Calculated properties

HSE06+D3(BJ) run on C16H4Cl4N4 (P-1), +1% biaxial strain in the (010) plane, other dimensions held finished: effective mass of electrons = 4.60 m_e
HSE06 run on KNaMnCl6 (C2), spins parallel finished: calculated band-gap energy = 2.5 eV
r2SCAN run on Ir8Ni (I4/mmm), +1.5% uniaxial strain along [100], other dimensions held finished: average nearest-neighbor distance ⟨d_NN⟩ = 2.692 Å, distance from nickel to the closest atom in its first coordination shell = 2.688 Å, longest Ni bond length in the first coordination shell = 2.743 Å
PBEsol run on Sc5AgS8 (F-43m) (remark: without LO-TO splitting) finished: ω_max(Γ) = 377 cm⁻¹
HSE12s run on Cr2Se2ClI (Pmm2), +3% biaxial strain in the (001) plane finished: calculated band-gap energy = 1.1 eV
HSE06 run on Nb4W5 (I4/mmm), +2.4% uniaxial strain along [110] finished: calculated band-gap energy = 0.0 eV
mTASK run on ScSb3Se4Te2 (Cm), -3% uniaxial strain along [010], other dimensions held finished: hole effective mass m_h* harmonically averaged over directions = 0.485 m_e
PBEsol run on LaAu6Si2 (P4/mmm), +1.6% biaxial strain in the (001) plane finished: V/N = 18 Å3/atom
HSE06 run on PdZnO2 (R-3m), +5.4% shear strain between [1-100] and [0001] finished: density of states N(E) averaged over approximately E_F ± 0.2 eV = 0.432 states/eV per atom, average band velocity magnitude at E_F = 6.562 10⁵ m/s
PBEsol run on Ba3Al3CdAu4 (Cm) finished: V/N = 24 Å3/atom
PBEsol run on V11Mn (Immm) finished: compression modulus = 206 GPa
PBEsol run on NdTeF (P4/nmm) finished: magnetic moment = 1.0 μ_B/atom